Compound  Symmetry  Method  Remark  Enthalpy of formation [eV/atom]
cubic Hf4GeSn3  No. 215  mBEEF  -  0.69
hexagonal LiBa2AgAs2 (lithium barium silver arsenide)  No. 187  PBEsol  -  -0.90
monoclinic LaLuNSeF  No. 12  BLYP  doubtful: it includes the strain energy of another functional's geometry  -2.39
MgInNO  Pmc21  SevenNet-l3i5 (machine-learned potential)  -  -1.12
Li2SnF6  P-31m  LDA  -  -2.96
triclinic LiAgSc2Se3Te  No. 1  vdW-DF-cx  -  -1.10
orthorhombic CaCdHgF6 (calcium cadmium mercury fluoride)  No. 44  PBEsol+D3(BJ)  doubtful: it includes the strain energy of another functional's geometry  -2.53
rhombohedral intermetallic ZrTi3Mo6Cr2  No. 160  HSE06  -  0.16
tetragonal Cd2GeSiAs4  No. 121  MACE-MPA-0 (machine-learned potential)  -  -0.05
tetragonal intermetallic SrAgZnGa2  No. 119  PET-OMAD-S (machine-learned potential)  -  -0.35
BaSrRhGe  R3m  PET-MAD-S 1.6 (machine-learned potential)  -  -0.59
hexagonal LiICl2  No. 194  HSE06  doubtful: it includes the strain energy of another functional's geometry  -1.01
orthorhombic ZrTiPbO2 (zirconium titanium lead oxide)  No. 63  LDA  doubtful  -2.33
trigonal Cd6Se3Te2S  No. 157  WC  doubtful: it includes the strain energy of another functional's geometry  -0.49
rhombohedral Hf2OSe  No. 160  MACE-MPA-0 (machine-learned potential)  -  -1.63
monoclinic GdGeO  No. 12  HSE06  -  -2.23
Sc3Y2N5  I4/mmm  r2SCAN  -  -2.06
rhombohedral Sr3Sc4O9 (strontium scandium oxide)  No. 146  rVV10  doubtful: it includes the strain energy of another functional's geometry  -3.47
monoclinic ScBi2AsSe4Te2  No. 8  rVV10  -  -0.51
trigonal CsLiTiF6 (cesium lithium titanium fluoride)  No. 149  SevenNet-0 (machine-learned potential)  -  -3.25
hexagonal ZrVN2 (zirconium vanadium nitride)  No. 174  PBEsol  -  -1.32
hexagonal CaRuAs (calcium ruthenium arsenide)  No. 187  PBEsol+SOC  doubtful: it includes the strain energy of another functional's geometry  -0.43
Ga5PAs3Sb  R3m  vdW-DF3-opt2  -  -0.26
Sn2CuIn  P4/mmm  PBEsol  -  0.19